First-principles data

HfTi₂Zn₂Al₂ [Cm], Cm-ordered, unlike-pair fraction 50% by HSE06 hybrid DFT (remark: doubtful: it includes the strain energy of another functional's geometry) -> energy relative to the Cmmm order 0.222 meV/atom
Ni2Cu [P-3m1], -0.75% biaxial strain in the (0001) plane by DFT (PBEsol) -> lattice constant a 2.447 Å, lattice constant c 6.102 Å, density 9.497 g/cm³, mean distance to the nearest neighbour 2.442 Å, shortest distance from Ni to its first shell of neighbours 2.440 Å, longest distance from Ni to its first shell of neighbours 2.495 Å
W₄Ir₂PtAg [Pmm2] by r2SCAN meta-GGA -> volume 15.3 Å³/atom
Au₂SnBi [P-6m2], P-6m2-ordered, unlike-pair fraction 100% by r2SCAN meta-GGA -> density 12.21 g/cm³, mean distance to the nearest neighbour 2.851 Å